DFT results

formula	symmetry	case	theory	remark	isotropic part of the ⁴⁷Ti hyperfine tensor [MHz]
wurtzite AlN	P63mc	Hf on Al's site next to Ti on Al's site, charge -1, spin 3/2, about C1 symmetry, nucleus: Ti with 4 N at 2.07 to 2.18 Å, part of the defect and with the most spin	PBEsol on HSE06 geometries	transition-metal guests' couplings missed their lab check; the ground state is unsure; much of the isotropic part may be the PAW potential's error; the orbital term is left out, and may be large	1.34